First-principles data

With RPBE on rescaled rev-vdW-DF2 geometries, we obtain for substitutional Pd at the Ni site 0.3 Å below the Ni/Si-terminated NiSi(111) surface (indexed with b < a < c) (remark: the same calculation in rev-vdW-DF2 missed its lab check on pure metals) a Pd-on-Ni substitutional formation energy E_form with chemical potentials from the elemental solids (Ni ferromagnetic) of -0.28 eV and an energy change on moving the impurity to this site from an equivalent site 4.0 Å below the surface of -0.48 eV.

With rev-vdW-DF2, we obtain for Cl-doped stepped Mo(321) (one dopant atom on the Mo site 4.0 Å below the surface) (remark: this method missed its lab check on pure metals) a substitution energy of Cl for Mo (Cl referenced to gas-phase HCl minus ½ H2, Mo to solid Mo) of 3.61 eV.

With rev-vdW-DF2, we obtain for Ti in place of one W atom 5.1 Å below the Si-terminated tetragonal WSi2(112) surface (remark: this method missed its lab check on pure metals) an E_sub (Ti replacing W, solid Ti and W as references) of -0.36 eV.

With BEEF-vdW on rescaled rev-vdW-DF2 geometries, we obtain for the Ni_Si defect in the topmost plane of the Si-terminated (111) surface of NiSi2 (Ni does not stay on-site when relaxed) (remark: the same calculation in rev-vdW-DF2 missed its lab check on pure metals) an E_sub (Ni replacing Si, vs. solid Si and FM solid Ni) of 0.39 eV and an energy change on moving the impurity to this site from an equivalent site 4.6 Å below the surface of 0.84 eV.

With RPBE on rescaled rev-vdW-DF2 geometries, we obtain for Zn substituting for one Si atom at a depth of 5.1 Å in Si-terminated PtSi(011) (indexed with b < a < c) (remark: the same calculation in rev-vdW-DF2 missed its lab check on pure metals) an E_sub (Zn replacing Si, solid Zn and Si as references) of -0.07 eV.

With BEEF-vdW on rescaled rev-vdW-DF2 geometries, we obtain for a single ruthenium solute atom on a substitutional site 3.6 Å below the (100) surface of copper (remark: the same calculation in rev-vdW-DF2 missed its lab check on pure metals) an E_sub (Ru replacing Cu, solid Ru and Cu as references) of 0.94 eV and an energy change on moving the impurity to this site from an equivalent site 5.4 Å below the surface of 0.03 eV.

With BEEF-vdW on rescaled rev-vdW-DF2 geometries, we obtain for substitutional Sb at the Si site 4.4 Å below the Co/Si-terminated CoSi(100) surface (remark: the same calculation in rev-vdW-DF2 missed its lab check on pure metals; the clean slab may be magnetic) a substitutional impurity formation energy (μ_Sb set by gaseous SbH3 minus 3/2 H2, μ_Si by bulk solid Si) of 1.34 eV.

Calculations on N in place of one Ni atom 2.1 Å below the Al/Ni-terminated NiAl(110) surface (N relaxes off the site) with r2SCAN+rVV10 on rescaled rev-vdW-DF2 geometries (remark: the same calculation in rev-vdW-DF2 missed its lab check on pure metals; metastable, as the impurity lies lower away from the site) yield a formation energy of substitutional N on the Ni site relative to NH3(g) − 3/2 H2(g) and ferromagnetic Ni(s) of 2.39 eV and an energy change on moving the impurity to this site from an equivalent site 4.2 Å below the surface of 0.03 eV.

Calculations on a single O-for-Mo substitution 1.5 Å under the terminating Si plane of Mo3Si(110) (O does not stay on-site when relaxed) with RPBE on rescaled rev-vdW-DF2 geometries (remark: the same calculation in rev-vdW-DF2 missed its lab check on pure metals; metastable, as the impurity lies lower away from the site) yield a substitution energy of O for Mo (O referenced to gas-phase H2O minus H2, Mo to solid Mo) of 2.18 eV and an energy change on moving the impurity to this site from an equivalent site 4.1 Å below the surface of -1.02 eV.

With rev-vdW-DF2, we obtain for S in place of one Rh atom in the top plane of the Rh(111) surface (S relaxes off the site) (remark: this method missed its lab check on pure metals) a substitution energy of S for Rh (S referenced to gas-phase H2S minus H2, Rh to solid Rh) of -0.75 eV and an energy change on moving the impurity to this site from an equivalent site 4.3 Å below the surface of -1.77 eV.

Calculations on substitutional Al at the Si site 3.4 Å below the Si/Ti-terminated TiSi(210) surface (axes b < c < a) with rev-vdW-DF2 (remark: this method missed its lab check on pure metals) yield an E_sub (Al replacing Si, solid Al and Si as references) of 1.03 eV and an energy change on moving the impurity to this site from an equivalent site 5.0 Å below the surface of 0.09 eV.

With BEEF-vdW on rescaled rev-vdW-DF2 geometries, we obtain for Pd-doped Ru(0001) (one substitutional Pd in the topmost layer) (remark: the same calculation in rev-vdW-DF2 missed its lab check on pure metals) an E_sub (Pd replacing Ru, solid Pd and Ru as references) of -0.26 eV and an energy change on moving the impurity to this site from an equivalent site 4.2 Å below the surface of -0.78 eV.

With BEEF-vdW on rescaled rev-vdW-DF2 geometries, we obtain for a single carbon solute atom on a substitutional site 4.5 Å below the (111) surface of palladium (C does not stay on-site when relaxed) (remark: the same calculation in rev-vdW-DF2 missed its lab check on pure metals) a formation energy of substitutional C at the Pd site with respect to CH4(g) − 2 H2(g) and Pd(s) of 2.67 eV.

With BEEF-vdW on rescaled rev-vdW-DF2 geometries, we obtain for substitutional Pt at the Co site 4.1 Å below the Al/Co-terminated CoAl(110) surface (remark: the same calculation in rev-vdW-DF2 missed its lab check on pure metals) a Pt-on-Co substitutional formation energy E_form with chemical potentials from the elemental solids (Co ferromagnetic) of -0.48 eV.

With BEEF-vdW on rescaled rev-vdW-DF2 geometries, we obtain for substitutional O at the Al site 2.2 Å below the Al/Rh-terminated RhAl(110) surface (O does not stay on-site when relaxed) (remark: the same calculation in rev-vdW-DF2 missed its lab check on pure metals; metastable, as the impurity lies over 1 eV lower away from the site) a substitution energy of O for Al (O referenced to gas-phase H2O minus H2, Al to solid Al) of 5.53 eV and an energy change on moving the impurity to this site from an equivalent site 4.3 Å below the surface of 0.31 eV.

With rev-vdW-DF2, we obtain for substitutional Sb on one Al site 2.3 Å below the Al-terminated θ-CuAl2(001) surface (remark: this method missed its lab check on pure metals) a substitutional impurity formation energy (μ_Sb set by gaseous SbH3 minus 3/2 H2, μ_Al by bulk solid Al) of -0.51 eV and an energy change on moving the impurity to this site from an equivalent site 4.7 Å below the surface of 0.04 eV.

Calculations on the S_Si defect in the topmost plane of the Si-terminated (10-12) surface of NbSi2 with r2SCAN+rVV10 on rescaled rev-vdW-DF2 geometries (remark: the same calculation in rev-vdW-DF2 missed its lab check on pure metals) yield a substitution energy of S for Si (S referenced to gas-phase H2S minus H2, Si to solid Si) of -1.35 eV and an energy change on moving the impurity to this site from an equivalent site 4.1 Å below the surface of -1.76 eV.

With r2SCAN+rVV10 on rescaled rev-vdW-DF2 geometries, we obtain for Sb in place of one Ir atom 0.8 Å below the Si-terminated IrSi(011) surface (axes b < a < c, Sb relaxes off the site) (remark: the same calculation in rev-vdW-DF2 missed its lab check on pure metals; metastable, as the impurity lies lower away from the site) a substitutional impurity formation energy (μ_Sb set by gaseous SbH3 minus 3/2 H2, μ_Ir by bulk solid Ir) of -0.73 eV.

With RPBE on rescaled rev-vdW-DF2 geometries, we obtain for Si/Ti-terminated C54-TiSi2(131) with one Ti atom at 2.8 Å depth replaced by B (lattice parameters a < b < c, B moves off the lattice site on relaxation) (remark: the same calculation in rev-vdW-DF2 missed its lab check on pure metals; a host atom moved far off its site; metastable, as the impurity lies lower away from the site) a substitutional impurity formation energy (μ_B set by gaseous BH3 minus 3/2 H2, μ_Ti by bulk solid Ti) of 3.11 eV.

With rev-vdW-DF2, we obtain for a single bromine solute atom on a substitutional site 2.3 Å below the (111) surface of platinum (remark: this method missed its lab check on pure metals) a substitution energy of Br for Pt (Br referenced to gas-phase HBr minus ½ H2, Pt to solid Pt) of 2.52 eV and an energy change on moving the impurity to this site from an equivalent site 4.6 Å below the surface of -0.32 eV.

With BEEF-vdW on rescaled rev-vdW-DF2 geometries, we obtain for Al-doped Ir(100) (one substitutional Al in the topmost layer) (remark: the same calculation in rev-vdW-DF2 missed its lab check on pure metals; the real surface reconstructs, unlike this one) an E_sub (Al replacing Ir, solid Al and Ir as references) of -1.67 eV and an energy change on moving the impurity to this site from an equivalent site 3.8 Å below the surface of -0.36 eV.

Calculations on Ag at an Ta site in a-Ta4N5 (average over sites) with r2SCAN meta-GGA (remark: not checked against measurements; a learned potential made the glass) yield a substitutional defect formation energy (bulk Ag and bulk Ta reservoirs) of 2.78 eV.

With RPBE on rescaled rev-vdW-DF2 geometries, we obtain for Si substituting for one Al atom at a depth of 5.4 Å in Al-terminated Al3Ti(110) (remark: the same calculation in rev-vdW-DF2 missed its lab check on pure metals) an E_sub (Si replacing Al, solid Si and Al as references) of -0.13 eV.

With r2SCAN+rVV10 on rescaled rev-vdW-DF2 geometries, we obtain for Sb-substituted IrAl(110) (one Al replaced in the terminating Al/Ir plane) (remark: the same calculation in rev-vdW-DF2 missed its lab check on pure metals) a substitutional impurity formation energy (μ_Sb set by gaseous SbH3 minus 3/2 H2, μ_Al by bulk solid Al) of -1.15 eV and an energy change on moving the impurity to this site from an equivalent site 4.4 Å below the surface of -3.80 eV.